Q: What does r2SCAN meta-GGA give for Sn5Se4Te (R-3m) (on the lattice of Pb5Se4Te) (remark: without LO-TO splitting)?
A: The highest Γ-point phonon frequency is 137 cm-1.

Task: estimate the HSE06 hybrid DFT result for Mg2Pt4Ag2B (I4/mmm) (remark: doubtful: it includes the strain energy of another functional's geometry).
Answer: E_f -0.59 eV/atom

Task: estimate the HSE06 hybrid DFT result for TiSn3O8 (Immm).
Answer: mean atomic volume 11.6 A^3/atom

Task: estimate the HISS result for V2CuC (R-3m) (on the lattice of V2RhC).
Answer: DOS within ~0.2 eV of EF 0.547 states/eV per atom and average vF 3.975 10⁵ m/s